DFT results

compound & symmetry & system & functional & result \\
\hline
CsKSiSeS$_{2}$ & C2/m, monoclinic & - & r²SCAN+rVV10 & c$_{V}$(298 K) 0.396 J/(g K) \\
Sr$_{3}$Ga$_{3}$N$_{5}$ (strontium gallium nitride) & P$\bar{1}$, triclinic & conduction electrons & HSE06 with spin–orbit coupling & absolute Seebeck coefficient S(T = 300 K) at doping level N = 1e+18 cm⁻³ -311 μV K⁻¹; absolute Seebeck coefficient S(T = 300 K) at doping level N = 1e+19 cm⁻³ -134 μV K⁻¹; absolute Seebeck coefficient S(T = 300 K) at doping level N = 1e+20 cm⁻³ -36 μV K⁻¹ \\
NaMgSb (sodium magnesium antimonide) & P4/nmm, tetragonal & at 300 K & r²SCAN+rVV10 & cubic anharmonic force as a percentage of the harmonic force at classical thermal displacements 21; 4ph percentage of the scattering rate of heat-carrying modes 17; percentage of lattice thermal conductivity from wave-like tunnelling 3 \\
Cu$_{2}$CdSiS$_{4}$ & I$\bar{4}$2m, tetragonal & - & DFT (r2SCAN) & highest lattice vibrational frequency 534 cm^-1; highest zone-center longitudinal optical phonon frequency 532 cm^-1; first moment of the normalized phonon density of states 226 cm^-1; equivalent Debye temperature for the first phonon frequency moment 434 K; largest phonon band gap 92 cm^-1; ZPE 42.1 meV/atom \\